Computed values

Task: estimate the GLLB-SC result for ε-indium monoselenide.
Answer: hole effective mass mh* harmonically averaged over directions 0.220 m0
In experiments on InSe (hexagonal), the hole mass is 0.5 m_e (in the basal plane).

Task: estimate the DFT (PBEsol) result for Mg5ZnGe3O12 (space group P1) (remark: doubtful).
Answer: hole effective mass mh* harmonically averaged over directions 5.741 m0

Q: What does TPSS give for Ta2NbVO10 (space group P-4m2) (remark: doubtful)?
A: The hole effective mass mh* harmonically averaged over directions is 1.661 m0.

Q: What does r²SCAN+D3(BJ) give for Mg2Al2Se3Te2 (space group P-3m1) (remark: doubtful: two programs disagree under rVV10)?
A: The hole effective mass mh* harmonically averaged over directions is 0.703 m0.

Q: What does r2SCAN meta-GGA give for Bi2As2Se3O4 (space group Amm2) (remark: doubtful: the gap is so narrow that the bands may be inverted)?
A: The hole effective mass mh* harmonically averaged over directions is 0.361 m0.

Q: What does mBEEF give for Sr3Ta2O8 (space group R-3m) (remark: doubtful)?
A: The hole effective mass mh* harmonically averaged over directions is 2.400 m0.

Q: What does r2SCAN meta-GGA give for Na2TlAs (space group P21/m)?
A: The hole effective mass mh* harmonically averaged over directions is 0.901 m0.

Q: What does optB88-vdW give for Y3Sc3In2N8 (space group P2/m)?
A: The hole effective mass mh* harmonically averaged over directions is 0.421 m0.

Q: What does r2SCAN meta-GGA give for NaAcPo2 (space group R-3m)?
A: The hole effective mass mh* harmonically averaged over directions is 0.525 m0.

Task: estimate the MVS result for RbSrCl2Br (space group P4/mbm) (remark: doubtful).
Answer: hole effective mass mh* harmonically averaged over directions 2.315 m0

Q: What does SG4 give for ordered Cs0.875Na0.125Te (space group Cm)?
A: The hole effective mass mh* harmonically averaged over directions is 0.576 m0 and the alloy formation enthalpy from the Pbam parent compounds NaTe and CsTe is 17.93 meV/atom.

Task: estimate the rVV10 result for a two-dimensional structure of InSbSSe2 (space group P3m1) (1-layer slab).
Answer: hole effective mass mh* harmonically averaged over directions 0.409 m0

Q: What does PBEsol+D3(BJ) give for CaZn2TeO6 (space group R3)?
A: The hole effective mass mh* harmonically averaged over directions is 3.455 m0.

Q: What does DFT (PBEsol) give for CsRbPdH4 (space group I-4m2)?
A: The hole effective mass mh* harmonically averaged over directions is 6.412 m0, the Hill-averaged shear modulus GH is 5.53 GPa, the polycrystalline Young's modulus (Hill) is 14.56 GPa, the maximum zone-centre vibrational frequency of the computational cell is 1859 cm⁻¹, the alloy formation enthalpy from the I4/mmm parent compounds Rb2PdH4 and Cs2PdH4 is 5.724 meV/atom and the νH is 0.317.

Task: estimate the DFT (PBEsol) result for SrMg2P2O8 (space group P-3) (remark: doubtful).
Answer: hole effective mass mh* harmonically averaged over directions 4.480 m0

Task: estimate the MVS result for MgPSe3 (space group R-3) (remark: doubtful: differences from other cells or methods may come from unequal k-meshes, smearings or other settings).
Answer: hole effective mass mh* harmonically averaged over directions 0.865 m0

Q: What does rVV10 give for Sn2O3 (space group C2/m) (remark: doubtful)?
A: The hole effective mass mh* harmonically averaged over directions is 1.015 m0.

Q: What does DFT (PBEsol) give for barium thioaluminate (BaAl2S4) (space group P4/nbm)?
A: The hole effective mass mh* harmonically averaged over directions is 0.797 m0, the Hill-averaged shear modulus GH is 20.03 GPa, the polycrystalline Young's modulus (Hill) is 50.63 GPa, the C11 is 59.52 GPa and the C12 is 17.64 GPa.

Task: estimate the rVV10 result for AlGa3S4I4 (space group Cm).
Answer: hole effective mass mh* harmonically averaged over directions 0.782 m0, Hill-averaged shear modulus GH 12.53 GPa, polycrystalline Young's modulus (Hill) 31.43 GPa, maximum zone-centre vibrational frequency of the computational cell 400.1 cm⁻¹, alloy formation enthalpy from the Pmn21 parent compounds GaSI and AlSI 0.796 meV/atom and νH 0.254

Q: What does DFT (PBEsol) give for Lu5Sc3C6 (space group P1)?
A: The hole effective mass mh* harmonically averaged over directions is 0.123 m0, the Hill-averaged shear modulus GH is 55.21 GPa, the polycrystalline Young's modulus (Hill) is 141.7 GPa, the maximum zone-centre vibrational frequency of the computational cell is 575.5 cm⁻¹, the alloy formation enthalpy from the I-43d parent compounds Sc4C3 and Lu4C3 is 11.34 meV/atom and the νH is 0.284.

Task: estimate the DFT (PBEsol) result for FrCsKNbO4 (space group I-4) (remark: doubtful).
Answer: hole effective mass mh* harmonically averaged over directions 5.024 m0

Q: What does HSE06 hybrid DFT give for a two-dimensional structure of CrPS3Te (space group C2/m) (2 ML) (remark: doubtful)?
A: The hole effective mass mh* harmonically averaged over directions is 1.354 m0.

Q: What does r2SCAN meta-GGA give for Ba4Cu4TeSSe4 (space group P-1) (remark: doubtful)?
A: The hole effective mass mh* harmonically averaged over directions is 0.766 m0.

Q: What does vdW-DF2 give for BaSrSn4O6 (space group Amm2)?
A: The hole effective mass mh* harmonically averaged over directions is 0.435 m0.

Task: estimate the LAK result for SnGe4Si (space group I-4m2).
Answer: hole effective mass mh* harmonically averaged over directions 0.088 m0

Q: What does r2SCAN meta-GGA give for KCaSbI6 (space group P312) (remark: doubtful)?
A: The hole effective mass mh* harmonically averaged over directions is 6.155 m0.

Task: estimate the r2SCAN meta-GGA result for LaSnSbO6 (space group P-31m).
Answer: hole effective mass mh* harmonically averaged over directions 2.327 m0

Task: estimate the N12 result for ordered LaSe1.5S0.5 (space group Imm2) (remark: doubtful).
Answer: hole effective mass mh* harmonically averaged over directions 0.596 m0

Task: estimate the DFT (PBEsol) result for Lu2MoWN6 (space group R3) (remark: doubtful).
Answer: hole effective mass mh* harmonically averaged over directions 0.907 m0

Task: estimate the r2SCAN meta-GGA result for K3Ag2AuAs2 (space group C2/m).
Answer: hole effective mass mh* harmonically averaged over directions 0.481 m0, Hill-averaged shear modulus GH 11.83 GPa, polycrystalline Young's modulus (Hill) 30.97 GPa, alloy formation enthalpy from the R-3m parent compounds K3Au3As2 and K3Ag3As2 -8.273 meV/atom, νH 0.308 and isotropic aggregate VP 2.889 km/s

Q: What does r²SCAN+D3(BJ) give for a two-dimensional structure of 3R-Lu2CCl2 (1-layer slab)?
A: The hole effective mass mh* harmonically averaged over directions is 0.772 m0.

Task: estimate the vdW-DF-cx result for K2Li2PbO4 (space group C2/m).
Answer: hole effective mass mh* harmonically averaged over directions 2.884 m0